First-principles data

We ran DFT-HSE06 on Ti2TeSe (P-6m2) (remark: doubtful: it includes the strain energy of another functional's geometry) and found that its formation enthalpy is -0.90 eV atom⁻¹. We ran rev-vdW-DF2 on ZnGeIn2O5 (P3m1) and found that its formation enthalpy is -1.34 eV atom⁻¹.